Simulation summary

Q: What does rev-vdW-DF2 give for the reaction Ta(NH2)Cp(CO)3* → TaCp(CO)3* + NH2* on N-terminated ε-TaN(10-11)?
A: The breaking Ta-N bond distance at the TS is 2.62 angstrom, the ν_imag of the transition state (magnitude, slab frozen) is 90 1/cm, the net Bader charge of the adsorbate at the transition state is -2.35 e and the ZPE correction to Ea,fwd is -0.02 eV.

Task: estimate the LAK on r2SCAN geometries result for an O atom (bonded to 1 In and 2 Ga; 2.63 Å from the defect) at interstitial H (charge +1; as a hydroxyl; nearest metals Ga at 2.3 Å, Ga at 2.5 Å, Ga at 2.5 Å, Ga at 2.7 Å and Ga at 3.2 Å) in amorphous In-Ga-O with In:Ga = 1:5 (remark: such values missed their lab check; a learned potential made the glass).
Answer: C_Q(¹⁷O) 5.22 MHz

Task: estimate the HSE06-D3(BJ)//r2SCAN+rVV10 result for the reaction Pb* + F* + Zn(C2H5)2(g) → Pb(C2H5)* + ZnF(C2H5)(g) at a top Pb atom (originally bonded to 7 F) on β-PbF2 (111) facet (1.35 nm² supercell) (remark: not checked against measurements; may include a rearrangement of the surface).
Answer: reaction energy for uptake of the ligand 1.37 eV

Q: What does DFT (LDA) give for polar o-HfO2 with 6.25% of the cations replaced by La and 1.56% of the O sites left vacant as compensation (single-domain (001) epitaxial film at 0% in-plane biaxial strain, single Hf30La2O63 SQS, 1 ∥ long axis, 3 ∥ polarization defined relative to the fluorite phase) (remark: not checked against measurements)?
A: The piezoelectric charge constant d33,f of a clamped film, perpendicular to the film plane is -4.15 pm/V.

Q: What does HSE06-D3(BJ)//r2SCAN+rVV10 give for the reaction Zr(NMe2)2* + F* + HNMe2(g) → Zr(NMe2)3* + HF(g) at a top Zr atom (originally bonded to 6 F) on β-ZrF4 (-111) facet (1.80 nm² supercell) (remark: not checked against measurements; a state may be metastable)?
A: The reaction energy for uptake of the ligand is 1.22 eV.

Task: estimate the PBEsol ΔSCF on r2SCAN geometries result for Ca on Hf's site next to S on O's site in monoclinic HfO2 (P21/c) (charge 0, on the O site with 3 Hf at 2.04 to 2.14 Å, atom: O with 1 S at 1.70 Å, 2 Hf at 2.11 to 2.44 Å and 1 Ca at 2.24 Å, 1.7 Å from the defect) (remark: such values missed their lab check).
Answer: O 1s BE shift referenced to the same crystallographic site in the pristine host 1.56 eV and ΔEB(O 1s) relative to the perfect-crystal O site average 1.32 eV

Task: estimate the PBEsol on HSE06 geometries result for O on C's site next to Ti on Si's site in 4H-SiC (P63mc) (4H polytype, charge -1, spin 1/2, on the hexagonal site of C and the quasi-cubic site of Si, about Cs symmetry, nucleus: Si with 4 C at 1.85 to 1.89 Å, 2.93 Å from the atom with the most spin, mean of 2 alike) (remark: the isotropic part lacks core polarization).
Answer: Si-29 contact hyperfine constant -24.8 MHz and ²⁹Si dipolar hyperfine coupling T (A∥ = a_iso + 2T) -0.60 MHz

Q: What does ωB97X-D3(BJ) give for the pre-reactive complex in the gas-phase reaction of SnCl4 with CH3CH(CH3)OH forming Sn(CH3CH(CH3)O)Cl3 and HCl (S = 0)?
A: The Sn-Cl bond length (bond that breaks during the reaction) is 2.31 angstrom, the Mayer bond order for the tin–chlorine bond that undergoes cleavage in the reaction is 0.95, the H-O bond length (bond that breaks during the reaction) is 0.97 angstrom, the Mayer bond order for the hydrogen–oxygen bond that undergoes cleavage in the reaction is 0.94, the Sn–O separation for the bond created by the reaction is 2.33 angstrom and the Sn-O MBO (bond formed on reaction) is 0.28.

Task: estimate the rev-vdW-DF2 result for a bilayer of SnSSe (S-Sn-Se from the bottom) on ZrSe2 in AbC BcA stacking (sites lettered from the bottom, anions in capitals, strained to a common lattice) (remark: not checked against measurements; rough, as the gap is nearly or fully closed).
Answer: E_VBM − E_vac (top side) -5.541 eV and energy of the conduction band bottom with the top-side vacuum level set to zero -5.399 eV

Q: What does ωB97M(2) with measured sublimation enthalpies give for the reaction Ir(C2H4)2(acac)(g) + 9/4 CH3OH(g) → Ir(s) + 2 CH2CO(g) + 9/4 CO(g) + 5 CH4(g) (acac: acetylacetonate) (remark: the same calculation in ωB97M-V missed its lab check)?
A: The reaction enthalpy at 298 K is 0.21 eV.

Q: What does rev-vdW-DF2 on r2SCAN+rVV10 geometries give for the reaction Zn-O + HCl → Zn-Cl + H-O of one molecule with one Zn-O bond in amorphous InGaZnO4 (at one 1.92 Å bond picked for a low transition state, with the attacked Zn bonded to 4 O, and the leaving O to 2 Ga and 1 Zn at angles of 122° and 123° to the bond) (remark: the same calculation in r2SCAN+rVV10 missed its lab check on reaction energies; a learned potential made the glass; other bonds change too; the search is unsure in glasses with a metal; the molecule falls apart with no barrier; the attacked bond doesn't fully break; the energy may include a settling of the glass)?
A: The reaction energy relative to the gas-phase molecule and the pristine glass (negative = exothermic) is -0.14 eV.

Q: What does DFT (r2SCAN) give for I bound to a monovacancy in palladium (No. 225) (I coordinated by 12 Pd) (remark: run without spin, though r2SCAN would give the crystal moments)?
A: The ħω_min of the three I normal modes (frozen host) is 11 meV, the energy quantum of the second-highest of the three localised iodine vibrations with the host held fixed is 11 meV and the vibrational quantum hν of I in a rigid host (stiffest of three modes) is 11 meV.

Task: estimate the DFT-PBEsol result for the band of the bend of OH bonded to Ru and Si (one mode per cell) at the reacting site before the step O-Ru(C5H5)* + HCOOH → O-Ru(O2CH)* + CpH (earlier: RuCp2 binds at O-H and loses Cp as CpH) on α-cristobalite SiO2(101) with 4.9 single silanols per nm² (1.6 nm² cell) (remark: not checked against measurements; rough, from few k-points).
Answer: absolute IR intensity A per cell (E ∥ surface, both directions summed) 340 km/mol

Q: What does HSE06 on r2SCAN geometries give for a Ga atom (neighbours O at 1.82, 1.88, 1.91 and 1.94 Å; nearest metal Zn at 2.89 Å; 2.55 Å from the defect) at interstitial H (charge +1; as a hydroxyl; nearest metals In at 2.5 Å, In at 2.5 Å, Ga at 2.5 Å, Ga at 2.5 Å and In at 2.9 Å) in amorphous 2:1:1 indium-gallium-zinc oxide (remark: such values missed their lab check; a learned potential made the glass)?
A: The nuclear quadrupole coupling constant C_Q of ⁷¹Ga is -22.9 MHz and the electric field gradient asymmetry parameter is 0.28.

Q: What does hybrid DFT (HSE06) give for a single Cl-for-O substitution in an amorphous oxide with cation composition In:Ga:Zn = 1:3:6 (threefold O site in the pristine host, with Ga at 1.83 Å, Zn at 2.04 Å and In at 2.13 Å) (remark: a learned potential made the glass; not checked against measurements; one site in one model)?
A: The Fermi level, counted upwards from the conduction band minimum, at which the ion takes two electrons and parts into a neutral O vacancy and a distant ion (charge +1) is 0.59 eV.

Task: estimate the HSE06 ΔSCF on r2SCAN geometries result for a complex of nitrogen on the oxygen site and niobium on the zirconium site in monoclinic zirconium(IV) oxide (charge 0, on the O site with 4 Zr at 2.15 to 2.27 Å, atom: Nb with 1 N at 1.95 Å and 6 O at 1.97 to 2.26 Å, part of the defect) (remark: such values missed their lab check, which had only other elements).
Answer: Nb 3d core-level shift with respect to Nb_Zr in the +1 charge state -1.00 eV

Task: estimate the PBEsol ΔSCF on r2SCAN+rVV10 geometries result for a C atom (in CH3N; bonded to 3 H and N) of the adsorbed product of the step NMe2* → NMe* + CH3* (earlier: NMe2 is adsorbed alone) on bare Cu(111) surface (at a coverage of 1.14/nm²) (remark: its lab check passed, but had no case like this; the product may have lower forms).
Answer: C 1s binding energy (referenced to the Fermi level, calibrated to one measured line) 284.94 eV

Q: What does r2SCAN+rVV10 give for the etch step (*N)2(*NH)SiH + HF(g) + NH3(g) → (*N)2(*NH)SiF + H2(g) + NH3(g) (HF replacing H, with NH3 as the proton's relay) on β-Si3N4(0001) with 6.0 × 10¹⁴ Si-H and 6.0 × 10¹⁴ NH cm⁻² (cell area 1.50 nm²) (remark: this method missed its lab check on barriers; a higher saddle may lie on the way; the saddle covers only part of the step)?
A: The barrier height ΔE‡ above the adsorbed pre-reaction complex is 1.40 eV, the E(TS) − E(separated reactants) is 0.20 eV and the transition-state energy relative to the adsorbed products is 2.18 eV.

Q: What does r2SCAN+rVV10 give for the reaction Si(SiH3)4(g) → Si(SiH3)3* + SiH3* (dissociative adsorption) at the two atoms of one dimer (bare Si and bare Si) on otherwise passivated Si(001)-(2×1):H surface (cell area 2.36 nm²)?
A: The outward dipole moment of the cell at the transition state relative to the unreacted surface is 0.20 e Å and the Δμ (outward, per cell), adsorbed products minus pre-step surface is 0.05 e Å.

Q: What does r2SCAN+rVV10 give for OH adsorbed on hydroxylated α-Al2O3(0001), with 5.1 terminal OH and 5.1 bridging OH per nm² (associative (non-dissociative) adsorption at 0.73 nm⁻²) (remark: the gap nearly closes, so it's sensitive to the cell and method; at best metastable, as a reacted form is lower in r2SCAN+rVV10; a bond of the surface opens)?
A: The surface deformation energy is 2.90 eV, the deformation energy of the adsorbate is 0.01 eV, the adsorbate-surface interaction energy relative to the deformed fragments is -4.24 eV, the nonlocal vdW term of the adsorption energy is -0.13 eV, the ΔZPE of adsorption is 0.15 eV and the maximum adsorbate vibrational wavenumber (harmonic approximation) is 3922 1/cm.

Task: estimate the r2SCAN ΔSCF on r2SCAN+rVV10 geometries result for an O atom (bonded to C, and to Y of the surface) of intact adsorbed HCOOH on uncovered (111) face of Y2O3 in its bixbyite form (at a coverage of 0.52/nm²) (remark: not checked against measurements; at best metastable, as a reacted form is lower).
Answer: O 1s XPS chemical shift referenced to the O atom bonded to C in the free HCOOH molecule -3.53 eV, initial-state component of the O 1s binding energy shift with respect to O bound to C in gaseous HCOOH -1.58 eV and O 1s core-level shift minus its initial-state part, relative to O bonded to C in gas-phase HCOOH -1.95 eV

Q: What does r2SCAN+rVV10 give for initially bare Au(111), after adsorbing 1.1 Cl per nm² (0.87 nm² cell)?
A: The mean q_Bader of added Cl (fcc hollow, bonded to 3 Au) is -0.43 e and the average Cl-Au bond length for added Cl at an fcc hollow site bonded to 3 Au is 2.633 angstrom.

Task: estimate the DFT-PBEsol result for polar o-HfO2 with 6.25% of the cations replaced by Sc and 1.56% of the O sites left vacant as compensation ((111) film, +2% biaxial strain, Hf30Sc2O63 SQS cell, homogeneous polarization switching via the tetragonal phase) (remark: not checked against measurements).
Answer: energy barrier for polarization reversal 50.5 meV per formula unit, reaction energy of polarization switching, E_final − E_initial, without dopant rearrangement 7.7 meV per formula unit and Ps along c (ΔP/2) 45.8 μC/cm²

Q: What does r2SCAN on r2SCAN+rVV10 geometries give for intact adsorbed Ta(NMe2)5 on bare W(110) (coverage 0.88 per nm²) (remark: partly dissociated, with a bond stretched by over 18%; at best metastable, as a reacted form is lower)?
A: The Φ (with adsorbate) is 3.07 eV.